Calculations on barium hexafluoronickelate(IV) (space group R-3m, no. 166) with DFT-r2SCAN yield a unit cell dimension a of 7.320 Å, a c-axis lattice parameter of 6.965 Å, a ρ_calc of 4.779 g/cm3, a mean nearest-neighbour (NN) spacing of 1.904 Å, a shortest F nearest-neighbour distance of 1.776 Å and a longest center-to-vertex distance in the F coordination polyhedron of 1.776 Å.
With DFT-r2SCAN, we obtain for Ga4 O8 Sn1 (space group C2/m, no. 12) a unit cell dimension a of 12.13 Å, a unit-cell parameter b of 3.093 Å, a c-axis lattice parameter of 9.591 Å, a ρ_calc of 5.812 g/cm3, a mean nearest-neighbour (NN) spacing of 1.886 Å and a β (conventional cell) of 123.4 °.